ZrSi₂ (zirconium disilicide) (#63), Nb_{Zr} center | r²SCAN | partial charge on niobium from Bader analysis 1.01 e | atomic magnetic moment of niobium 0 Bohr magnetons | relaxation volume ΔV_rel -5.6 Å^3 | closest Nb-Si contact 2.69 Å
Nb atom inserted into amorphous Ru₄₆W₂₈N₂₆, inserted into the largest voids, then relaxed, average over sites | r²SCAN (remark: a learned potential made the glass) | Bader effective charge of Nb at the easiest hop's saddle, positive for electron loss 1.60 e | V_Bader(Nb) at the lowest-barrier saddle point 12.3 Å^3 | Nb magnetic moment at the saddle point of the easiest hop 0 Bohr magnetons | NN distance of Nb (saddle point, lowest-barrier hop) 2.03 Å